DFT results

crystal & space group & functional & result \\
\hline
LaPd₂Zn₅ & No. 71 & r²SCAN & mean La Bader volume 22.5 Å3; mean Pd Bader volume 20.9 Å3; mean Zn Bader volume 15.7 Å3 \\
CsBa2UO5 & Immm & r²SCAN+U & mean Cs Bader volume 34.8 Å3; mean Ba Bader volume 25.5 Å3; mean U Bader volume 15.2 Å3; mean O Bader volume 16.3 Å3 \\
BaYMnS₄ & No. 2 & r²SCAN & mean Ba Bader volume 26.8 Å3; mean Y Bader volume 14.8 Å3; mean Mn Bader volume 11.5 Å3; mean S Bader volume 29.5 Å3 \\
YAuAl & No. 189 & r²SCAN & mean Y Bader volume 15.4 Å3; mean Au Bader volume 33.4 Å3; mean Al Bader volume 13.5 Å3 \\
Ca₂Co₇ & No. 166 & r²SCAN & mean Ca Bader volume 12.5 Å3; mean Co Bader volume 15.2 Å3 \\
Sc2AuSi2 & P4/mbm & r²SCAN & mean Sc Bader volume 11.3 Å3; mean Au Bader volume 25.8 Å3; mean Si Bader volume 19.4 Å3 \\
HfRh4Zn2Ga & P4/mmm & r²SCAN & mean Hf Bader volume 11.8 Å3; mean Rh Bader volume 17.1 Å3; mean Zn Bader volume 11.0 Å3; mean Ga Bader volume 11.3 Å3 \\
C₉H₇N₅ & No. 2 & r²SCAN+rVV10 & mean C Bader volume 10.1 Å3; mean H Bader volume 5.9 Å3; mean N Bader volume 14.6 Å3 \\
Cs₂Np₂(PO₄)F₇ & No. 14 & r²SCAN+U & mean Cs Bader volume 34.7 Å3; mean Np Bader volume 15.2 Å3; mean P Bader volume 2.8 Å3; mean O Bader volume 15.8 Å3; mean F Bader volume 13.8 Å3 \\
Tl₃YbS₃ & No. 11 & r²SCAN+rVV10 & mean Tl Bader volume 32.6 Å3; mean Yb Bader volume 14.4 Å3; mean S Bader volume 27.2 Å3 \\
PbGaPuO₅ & No. 15 & r²SCAN+U & mean Pb Bader volume 22.3 Å3; mean Ga Bader volume 9.2 Å3; mean Pu Bader volume 14.6 Å3; mean O Bader volume 15.3 Å3 \\
NaCl-type NpSe & - & r²SCAN+rVV10 & mean Np Bader volume 22.6 Å3; mean Se Bader volume 28.3 Å3 \\
Y₅RuPd₂ & No. 55 & r²SCAN & mean Y Bader volume 18.1 Å3; mean Ru Bader volume 36.9 Å3; mean Pd Bader volume 35.3 Å3 \\
Ti₃Nb₂Mn & No. 11 & r²SCAN & mean Ti Bader volume 13.2 Å3; mean Nb Bader volume 20.4 Å3; mean Mn Bader volume 20.6 Å3 \\
Ba₆Au₂Al & No. 69 & r²SCAN+rVV10 & mean Ba Bader volume 40.6 Å3; mean Au Bader volume 44.1 Å3; mean Al Bader volume 46.5 Å3 \\
LaBS3 & C2/m & r²SCAN & mean La Bader volume 21.1 Å3; mean B Bader volume 3.6 Å3; mean S Bader volume 24.5 Å3 \\
In₂Mo₁₅Se₁₉ & No. 167 & r²SCAN & mean In Bader volume 30.7 Å3; mean Mo Bader volume 14.1 Å3; mean Se Bader volume 28.3 Å3 \\
Cd₂GeAs₄ & No. 62 & r²SCAN & mean Cd Bader volume 22.4 Å3; mean Ge Bader volume 19.3 Å3; mean As Bader volume 27.3 Å3 \\
NbMo₆Cr & No. 38 & r²SCAN & mean Nb Bader volume 14.2 Å3; mean Mo Bader volume 16.2 Å3; mean Cr Bader volume 12.4 Å3 \\
Fe₃AlGe & No. 166 & r²SCAN & mean Fe Bader volume 13.8 Å3; mean Al Bader volume 9.4 Å3; mean Ge Bader volume 17.6 Å3 \\
Rb₂EuGaSi₄O₁₂ & No. 15 & r²SCAN & mean Rb Bader volume 27.0 Å3; mean Eu Bader volume 15.4 Å3; mean Ga Bader volume 8.6 Å3; mean Si Bader volume 2.8 Å3; mean O Bader volume 17.6 Å3 \\
RbKAl₂Br₈ & No. 148 & r²SCAN+rVV10 & mean Rb Bader volume 31.0 Å3; mean K Bader volume 22.8 Å3; mean Al Bader volume 5.3 Å3; mean Br Bader volume 42.8 Å3 \\
(HCl)(HI) & No. 8 & r²SCAN+rVV10 & mean H Bader volume 6.1 Å3; mean I Bader volume 47.7 Å3; mean Cl Bader volume 35.4 Å3 \\
PdPt3Cu2 & P-3m1 & r²SCAN & mean Pd Bader volume 14.3 Å3; mean Pt Bader volume 16.3 Å3; mean Cu Bader volume 10.8 Å3 \\
ICl & No. 14 & r²SCAN+rVV10 & mean I Bader volume 36.6 Å3; mean Cl Bader volume 29.9 Å3 \\
CaZnO₂ & No. 152 & r²SCAN & mean Ca Bader volume 12.6 Å3; mean Zn Bader volume 11.1 Å3; mean O Bader volume 15.6 Å3 \\
Ba2Au3Sn4Ge & P-4m2 & r²SCAN & mean Ba Bader volume 27.4 Å3; mean Au Bader volume 28.6 Å3; mean Sn Bader volume 25.0 Å3; mean Ge Bader volume 24.6 Å3 \\
Ca₃AgAl₃Si₂ & No. 189 & r²SCAN & mean Ca Bader volume 13.6 Å3; mean Ag Bader volume 30.0 Å3; mean Al Bader volume 15.6 Å3; mean Si Bader volume 33.8 Å3 \\
CdPaCl₆ & No. 148 & r²SCAN+rVV10 & mean Cd Bader volume 15.8 Å3; mean Pa Bader volume 19.7 Å3; mean Cl Bader volume 30.3 Å3 \\
Zr₂Co₃Si₄ & No. 64 & r²SCAN & mean Zr Bader volume 12.9 Å3; mean Co Bader volume 12.9 Å3; mean Si Bader volume 13.8 Å3 \\
Rh₄PtB₂ & No. 46 & r²SCAN & mean Rh Bader volume 14.2 Å3; mean Pt Bader volume 17.1 Å3; mean B Bader volume 5.8 Å3 \\
C4H8Cd3N6O10S2 & P21/c & r²SCAN+rVV10 & mean Cd Bader volume 15.4 Å3; mean C Bader volume 8.8 Å3; mean O Bader volume 17.0 Å3; mean N Bader volume 13.2 Å3; mean H Bader volume 4.2 Å3; mean S Bader volume 3.6 Å3 \\